DFT results

MnFeNi2B4 (Pmm2) was studied in DFT-r2SCAN (remark: the magnetic order is undecided), where its largest atomic moment equals 2.04 μB, its magnetisation equals 0.09 T, its size of the spin polarisation at Fermi level equals 23 % and its lead of parallel spins over the best other order equals -71 meV per magnetic atom.

Within r2SCAN+U, WO2 (P4_2/mnm) is found to have a largest atomic moment of 1.01 μB, a magnetisation of 0.67 T, a size of the spin polarisation at Fermi level of 100 % and a lead of parallel spins over the best other order of 19 meV per magnetic atom.

Within r2SCAN+U, K3Ni2SbO6 (C2/m) is found to have a largest atomic moment of 1.71 μB, a magnetisation of 0.00 T and a lead of parallel spins over the best other order of -1 meV per magnetic atom.

AlTiSiO5 (Pnma) was studied in r2SCAN+U, where its largest atomic moment equals 0.69 μB, its magnetisation equals 0.00 T and its lead of parallel spins over the best other order equals -1 meV per magnetic atom.

Within DFT-r2SCAN, Li2Cu9NiGa4S16 (I-42m) is found to have a largest atomic moment of 1.16 μB, a magnetisation of 0.05 T, a size of the spin polarisation at Fermi level of 10 % and a lead of parallel spins over the best other order of 6 meV per magnetic atom.

Within DFT-r2SCAN, FePdP (Pnma) is found to have a largest atomic moment of 1.52 μB, a magnetisation of 0.00 T, a size of the spin polarisation at Fermi level of 0.00 % and a lead of parallel spins over the best other order of -19 meV per magnetic atom.

CoZn (I41/amd) was studied in DFT-r2SCAN (remark: the magnetic order is undecided), where its largest atomic moment equals 1.66 μB, its magnetisation equals 0.75 T, its size of the spin polarisation at Fermi level equals 61 % and its lead of parallel spins over the best other order equals 1.3 meV per magnetic atom.

Al2VS4 (R-3m) was studied in r2SCAN+rVV10, where its largest atomic moment equals 2.29 μB, its magnetisation equals 0.00 T and its lead of parallel spins over the best other order equals -119 meV per magnetic atom.

Within DFT-r2SCAN, SrCa2 (Fd-3m) is found to have a largest atomic moment of 0.05 μB, a magnetisation of 0.00 T, a size of the spin polarisation at Fermi level of 0.00 % and a lead of parallel spins over the best other order of -21 meV per magnetic atom.

Li2NiGeO4 (P4122) was studied in DFT-r2SCAN, where its largest atomic moment equals 1.62 μB, its magnetisation equals 0.00 T and its lead of parallel spins over the best other order equals -4 meV per magnetic atom.

Within DFT-r2SCAN, Mn4AsTe2 (I4/mmm) is found to have a largest atomic moment of 3.96 μB, a magnetisation of 0.00 T, a size of the spin polarisation at Fermi level of 0.00 % and a lead of parallel spins over the best other order of -300 meV per magnetic atom.

Within r2SCAN+rVV10, VWSe2S2 (P-6m2) (remark: the magnetic order is undecided) is found to have a largest atomic moment of 0.99 μB, a magnetisation of 0.10 T and a lead of parallel spins over the best other order of 0.0 meV per magnetic atom.

NiPd3O6 (R3) was studied in r2SCAN+U, where its largest atomic moment equals 1.65 μB and its magnetisation equals 0.00 T.

Within r2SCAN+U, Sm2V2O7 (Fd-3m) (remark: 4f moments left out) is found to have a largest atomic moment of 0.86 μB, a magnetisation of 0.18 T and a lead of parallel spins over the best other order of 6 meV per magnetic atom.

Within r2SCAN+U, SrSmFeO4 (Aem2) (remark: 4f moments left out) is found to have a largest atomic moment of 3.87 μB, a magnetisation of 0.00 T and a lead of parallel spins over the best other order of -220 meV per magnetic atom.

Within DFT-r2SCAN, TiWO2 (Pmn2_1) (remark: the magnetic order is undecided) is found to have a largest atomic moment of 0.21 μB, a magnetisation of 0.04 T, a size of the spin polarisation at Fermi level of 53 % and a lead of parallel spins over the best other order of -0.2 meV per magnetic atom.

WBO3 (R-3c) was studied in r2SCAN+U, where its largest atomic moment equals 1.58 μB, its magnetisation equals 0.00 T and its lead of parallel spins over the best other order equals -13 meV per magnetic atom.

Mg3IrO6 (R-3) was studied in DFT-r2SCAN, where its largest atomic moment equals 1.18 μB, its magnetisation equals 0.00 T and its lead of parallel spins over the best other order equals -60 meV per magnetic atom.

Co3Mn10N13 (C2/m) was studied in DFT-r2SCAN, where its largest atomic moment equals 3.23 μB, its magnetisation equals 0.00 T, its size of the spin polarisation at Fermi level equals 0.00 % and its lead of parallel spins over the best other order equals -88 meV per magnetic atom.

Within DFT-r2SCAN, La2Lu6Ga (I4/mmm) (remark: the magnetic order is undecided) is found to have a largest atomic moment of 0.42 μB, a magnetisation of 0.00 T, a size of the spin polarisation at Fermi level of 0.00 % and a lead of parallel spins over the best other order of -2 meV per magnetic atom.

ZnMo2O4 (Fd-3m) was studied in r2SCAN+U, where its largest atomic moment equals 1.74 μB, its magnetisation equals 0.00 T and its lead of parallel spins over the best other order equals -226 meV per magnetic atom.

Within DFT-HSE06, CaCoTi2O6 (P4_2/nmc) (remark: the magnetic order is undecided) is found to have a largest atomic moment of 2.58 μB, a magnetisation of 0.00 T and a lead of parallel spins over the best other order of 0.0 meV per magnetic atom.

CaMnSiS4 (Cmcm) was studied in DFT-r2SCAN, where its largest atomic moment equals 4.24 μB, its magnetisation equals 0.00 T and its lead of parallel spins over the best other order equals -9 meV per magnetic atom.

CsMnH3 (P6_3/mmc) was studied in DFT-r2SCAN, where its largest atomic moment equals 3.56 μB, its magnetisation equals 0.00 T and its lead of parallel spins over the best other order equals -64 meV per magnetic atom.